First-principles data

- alpha-Al2O3 [R-3c], Rh on Al's site, charge -3, spin 1/2, about C1 symmetry, nucleus: O with 3 Al at 1.79 to 1.86 Å and 1 Rh at 2.12 Å, 2.12 Å from the atom with the most spin: r2SCAN on HSE06 geometries (remark: this charge is never the stable one) CQ(¹⁷O) -1.26 MHz, net spin within the atom's Voronoi cell 0.059 electrons